rock-salt TiC (Fm-3m) / PBEsol / density of states within about 0.2 eV of the Fermi energy: 0.150 states/eV per atom / free-carrier plasma energy averaged over all directions: 3.585 eV / ρ × λ (directional average): 23.58 10⁻¹⁶ Ω m²
Nb (Im-3m), -1% uniaxial strain along [110] / TPSS / density of states within about 0.2 eV of the Fermi energy: 1.516 states/eV per atom / mean magnitude of the group velocity on the Fermi surface: 5.587 10⁵ m/s
hexagonal Nb2CSi (P-6m2, No. 187), at the lattice parameters of W2CSi / PBE / density of states within about 0.2 eV of the Fermi energy: 0.539 states/eV per atom / mean magnitude of the group velocity on the Fermi surface: 2.846 10⁵ m/s
orthorhombic TaNbCN (Pmm2, No. 25) / r2SCAN / density of states within about 0.2 eV of the Fermi energy: 0.523 states/eV per atom / mean magnitude of the group velocity on the Fermi surface: 3.765 10⁵ m/s / free-carrier plasma energy averaged over all directions: 4.590 eV / ρ × λ (directional average): 10.21 10⁻¹⁶ Ω m²
cubic LaMg (Pm-3m, No. 221), at the lattice parameters of LaZn / r2SCAN / density of states within about 0.2 eV of the Fermi energy: 0.833 states/eV per atom / mean magnitude of the group velocity on the Fermi surface: 4.608 10⁵ m/s / free-carrier plasma energy averaged over all directions: 4.692 eV / ρ × λ (directional average): 12.13 10⁻¹⁶ Ω m²
cubic Ni2AgGe (Fm-3m, No. 225), at the lattice parameters of Ni2AgSn / LDA / density of states within about 0.2 eV of the Fermi energy: 0.707 states/eV per atom / mean magnitude of the group velocity on the Fermi surface: 4.708 10⁵ m/s / maximum site-projected spin moment: 0.000 μB
tetragonal NbZr2TiN4 (P4/mmm, No. 123) / PW91 / density of states within about 0.2 eV of the Fermi energy: 0.408 states/eV per atom
tetragonal LaRu2Si2 (I4/mmm, No. 139) / WC / density of states within about 0.2 eV of the Fermi energy: 0.435 states/eV per atom